LDA run on monoclinic Ge3 Hg4 Se4 Si1 (space group Cm, No. 8) finished: calculated energy gap = 0.0 eV
r²SCAN+rVV10 run on orthorhombic Cr1 Mo1 Pt8 V2 (space group Fmmm, No. 69) (remark: not the ground state; doubtful) finished: cell volume per atom = 15 Å³ per atom
rev-vdW-DF2 run on CaI2 (space group R-3m) (remark: doubtful: two programs disagree under rev-vdW-DF2) finished: mean κ_lat (T = 300 K) = 2.154 W m-1 K-1, basal-plane (⊥ c) lattice thermal conductivity at room temperature = 2.862 W m-1 K-1, phonon thermal conductivity along the c-axis at room temperature = 0.737 W m-1 K-1, Tr(κL)/3 at room temperature with zero isotopic mass variance = 2.161 W m-1 K-1
PBEsol run on FeSi (space group Pm-3m), at 3 GPa finished: cell volume per atom = 10 Å³ per atom
PET-OMat-S (machine-learned potential) run on In2Ga2N3As (space group Pmm2), on the lattice of In2Al2N3As finished: lowest zone-center optical phonon frequency (negative if imaginary) = 58.51 1/cm
PET-MAD-S 1.6+D3(BJ) (machine-learned potential) run on orthorhombic Cu2 S2 Si1 Te2 Zn1 (space group Fmm2, No. 42) finished: cell volume per atom = 22 Å³ per atom
r2SCAN run on tetragonal Al2 Ca1 Te4 (space group P4/nbm, No. 125), (001)-plane biaxial strain: +0.5% finished: cell volume per atom = 32 Å³ per atom
G0W0+BSE run on tetragonal Cd1 Mg5 O8 Zn2 (space group P4/mmm, No. 123), pressure: 5 GPa finished: 589 nm refractive index with excitonic contributions included = 1.928
r2SCAN run on trigonal ordered Mg₀.₅Cd₀.₅S (space group P3m1, No. 156), [1-100] axis strained uniaxially by -3% finished: cell volume per atom = 24 Å³ per atom
r²SCAN+rVV10 run on monoclinic Ca1 Cd1 O8 Sn3 (space group Cm, No. 8) (remark: doubtful) finished: orientationally averaged effective hole mass (harmonic average) = 2.381 mₑ
HSE06 run on MgAu5As (space group P4/mmm), on the lattice of MgPt5As (remark: doubtful) finished: DOS within ~0.2 eV of EF = 0.252 states/eV per atom
HISS run on monoclinic Nb2 Pd1 S4 Se2 (space group C2/m, No. 12) finished: DOS within ~0.4 eV of EF = 0.103 states/eV per atom